Formula & Space group & Case & Functional & Remark & Substitution energy [eV] \\
\hline
hexagonal YGaO$_{3}$ & P6$_{3}$cm & P dopant on a Ga site, 1/6 substitution & PBEsol & doubtful: it relaxed to a cell whose proportions differ from the given one's by over 8% & 2.21 \\
HfTi$_{4}$NbN$_{6}$ & Pm & Sn dopant on a Ti site (site 4 of 4), 1/8 substitution & HSE06 & - & 6.88 \\
Sc$_{2}$AsSb & R$\bar{3}$m & Ge dopant on a Sb site, 1/7 substitution & r2SCAN & - & 0.89 \\
epsilon-iron monosilicide & - & Zn dopant on a Fe site, 1/16 substitution & r2SCAN+rVV10 & - & 1.35 \\
La$_{2}$ScRh$_{4}$Ge$_{3}$ & C222 & As dopant on a Ge site (5-fold site), 1/9 substitution & r2SCAN+SOC & doubtful: it includes the strain energy of another functional's geometry & -0.38 \\
Bi$_{2}$Pd & Fm$\bar{3}$m & Sb dopant on a Bi site, 1/16 substitution & r2SCAN & - & -0.02 \\
double perovskite strontium aluminum niobate & - & Pd dopant on a Nb site, 1/4 substitution & LDA & doubtful: it includes the strain energy of another functional's geometry & 10.30 \\
fergusonite gadolinium tantalate & C2/c & N dopant on an O site (3-fold site), 1/16 substitution & HSE06 & - & 5.52 \\
SnGe$_{2}$As$_{4}$ & P$\bar{4}$2m & In dopant on a Ge site, 1/8 substitution & r2SCAN+rVV10 & doubtful & -0.02 \\
tetragonal strontium hafnate & I4/mcm & Br dopant on an O site (6-fold site), 1/18 substitution & PBEsol & - & 6.72 \\
Sr$_{2}$Pt$_{3}$AuGa$_{4}$ & C222 & Al dopant on a Ga site (site 1 of 3), 1/12 substitution & r2SCAN+SOC & - & -0.29 \\
MoRuCoSi$_{3}$ & R3m & W dopant on a Mo site (4-fold site), 1/6 substitution & r2SCAN+rVV10 & - & 0.34 \\
thortveitite-type Sc2Ge2O7 & C2/m & Re substituting for Ge, 1 in 6 & PBEsol & doubtful: two programs disagree under PBEsol & 3.24 \\
NbPd$_{2}$ & Immm & Zn dopant on a Pd site, 1/18 substitution & PET-OMAD-S (machine-learned potential) & - & 0.37 \\
CuSn$_{2}$GaO$_{4}$ & C2/m & S dopant on an O site (next to 1 Ga and 3 Sn), 1/16 substitution & PBEsol & - & 3.17 \\
Bi$_{2}$Se$_{3}$O$_{10}$ & C2/c & In dopant on a Bi site, 1/4 substitution & HSE06 & - & -0.30 \\